Cu3Si [Pmma, #51], spin-paired calculation
functional: r2SCAN
average volume per atom: 12 Å3/atom

La4CuP4O [Cm]
functional: r²SCAN+rVV10
average volume per atom: 23 Å3/atom